Computed values

monoclinic ordered GeSe₀.₅Te₀.₅ (space group No. 11) | r²SCAN+rVV10 | calculated band gap: 0.27 eV
monoclinic CaAu₂GeS₂Se₂ (space group No. 5), -2.4% biaxial strain in the (100) plane | r²SCAN+D3(BJ) | average volume per atom: 24.2 A^3/atom
monoclinic Se₃S₂ (space group No. 9) | HSE06+D3(BJ) | conduction-band effective mass: 0.75 mₑ
orthorhombic Mg₅Cd (space group No. 38) | BLYP | calculated band gap: 0.00 eV
alpha-elemental nitrogen (space group No. 205), at 8 GPa | SevenNet-l3i5+D3(BJ) (machine-learned potential) | average volume per atom: 13.6 A^3/atom
monoclinic Sn₃Bi₆Te₁₁Se (space group No. 8) | HSEsol | calculated band gap: 0.79 eV
Ni2SiGe (space group Fm-3m), at 12 GPa | DFT (r2SCAN) | lattice parameter along the a axis: 5.623 angstrom | calculated density: 8.148 g/cm^3 | avg. NN distance r_NN: 2.435 angstrom | shortest bond length from Si to its first coordination sphere: 2.435 angstrom | longest center-to-vertex distance in the Si coordination polyhedron: 2.435 angstrom | (V − V_0)/V_0: -5.854 %
tetragonal CdHg₂ZnTe₄ (space group No. 82) | Stillinger-Weber (force field) | isotropic shear modulus μ (Hill approximation): 17.12 GPa | VRH Young's modulus: 45.55 GPa | C11: 62.49 GPa | C12: 36.09 GPa | C13: 36.03 GPa | C33: 62.18 GPa
AuAlO2 (space group Pna21), on the lattice of AgAlO2 | hybrid DFT (HSE06) | conduction-band effective mass: 0.66 mₑ
triclinic HfPtS₄ (space group No. 1) | DFT (LDA) (remark: doubtful) | reciprocal of the direction-averaged inverse hole effective mass: 1.010 mₑ
trigonal TiPt₂S₂Se₄ (space group No. 164) | r²SCAN+D3(BJ) | heat of formation: -0.79 eV per atom
tetragonal Mo₃Al₂ (space group No. 127) | DFT-PBEsol | lowest zone-center optical phonon frequency (negative if imaginary): 66.82 cm^-1
tetragonal Zn₂InSn₂ (space group No. 139) | hybrid DFT (HSE06) | DOS within ~0.2 eV of E_F: 0.335 states/eV per atom
SrGeF (space group R-3m) | DFT-PBEsol | lowest zone-center optical phonon frequency (negative if imaginary): 89.48 cm^-1
trigonal caesium hexafluoromanganate(IV) (space group No. 164), -1% biaxial strain in the (0001) plane | hybrid DFT (HSE06) | calculated band gap: 5.40 eV
orthorhombic Mg₃MnO₄ (space group No. 47) | DFT-PBEsol | heat of formation: -2.37 eV per atom
AgTeO3 (space group C2/m) | rev-vdW-DF2 | calculated band gap: 0.00 eV
C6Cl2N4S2 (space group P21/c), at 2 GPa | MGGAC | calculated band gap: 1.26 eV
monoclinic Hf₂TiO (space group No. 9) | hybrid DFT (HSE06) | average volume per atom: 16.0 A^3/atom
rhombohedral La₂VNiO₆ (space group No. 148), -1% biaxial strain in the (0001) plane | DFT (r2SCAN) (remark: not the ground state) | net magnetization: 0.30 μB/atom
TaPtS2Se2 (space group P2/m), at 2 GPa | optB88-vdW | DOS within ~0.2 eV of E_F: 0.535 states/eV per atom
rhombohedral Co₃Al₃Si (space group No. 166) | PET-OMat-S (machine-learned potential) (remark: without LO-TO splitting) | highest Γ-point phonon frequency: 432 cm^-1
monoclinic Cu₂CdIn₂Se₅ (space group No. 8), -1.6% biaxial strain in the (001) plane | hybrid DFT (HSE06) | calculated direct gap E_g,dir: 0.619 eV | E(ε) − E(0): 2.847 meV/atom | mean in-plane stress σ_∥ (positive = tensile): -1.124 GPa
tetragonal Ni₂Ir₂GeSi (space group No. 123) | MACE-MPA-0 (machine-learned potential) | heat of formation: -0.27 eV per atom